At the r²SCAN level, Hf3P (space group I-4) shows a cell volume per atom of 19 Å³ per atom.

According to r²SCAN, CsNa3Th2F12 (space group R3) has a net spin moment of 0.0 μB/atom.

At the r²SCAN level, anti-Th3P4-type Pr4As3 (remark: 4f moments left out) shows a net spin moment of 0.0 μB/atom.

According to GGA-PBE, La5Tl3I (space group P6_3/mcm) has a crystal density of 7.90 g cm⁻³, a formation energy with respect to competing phases of 9 meV per atom, an E_coh per atom of 3.71 eV per atom and a DOS at E_F of 1.09 per eV per atom.

At the r²SCAN level, MnFeCl4 (space group P21212) shows a cell volume per atom of 21 Å³ per atom.

At the GGA-PBE level, LaCo2Ni2B4 (space group P-4) shows a K_0 of 192 GPa.

According to r²SCAN+rVV10, NaTbS2 (space group R-3m) has an E_f of -2.2 eV per atom.

According to r²SCAN, K3LaBi2 (space group Ibam) has a net spin moment of 0.0 μB/atom.

At the r²SCAN level, Gd6AuBi2 (space group P-62m) shows a cell volume per atom of 30 Å³ per atom.

According to r²SCAN+U, BaMnO2 (space group Pna2_1) has a calculated bandgap energy of 2.0 eV.

According to r²SCAN+U, Co2CrVO8 (space group Cm) has a highest magnetic moment on any atom of 2.56 μB, a μ_0M of 0.00 T and an energy of the lowest non-ferromagnetic order relative to the ferromagnetic state of -2 meV per magnetic atom.

At the HSE level, Hf3Se2S4 (space group P3m1) shows a calculated min. direct gap of 2.23 eV.

According to r²SCAN, Cs4PbSn3 (space group Cc) has a cell volume per atom of 50 Å³ per atom.

At the GGA-PBE level, manganese tantalate (space group P-31m) shows a highest magnetic moment on any atom of 4.21 μB, a μ_0M of 0.00 T and an energy of the lowest non-ferromagnetic order relative to the ferromagnetic state of -13 meV per magnetic atom.

At the r²SCAN level, Sr2FeN2 (space group I4/mmm) shows a highest magnetic moment on any atom of 1.99 μB, a μ_0M of 0.28 T, a magnitude of the spin polarisation P at the Fermi energy of 88 % and an energy of the lowest non-ferromagnetic order relative to the ferromagnetic state of 58 meV per magnetic atom.

At the r²SCAN level, TaVB4 (space group P6/mmm) shows a crystal density of 9.01 g cm⁻³, a formation energy with respect to competing phases of 36 meV per atom, an E_coh per atom of 6.96 eV per atom and a DOS at E_F of 0.37 per eV per atom.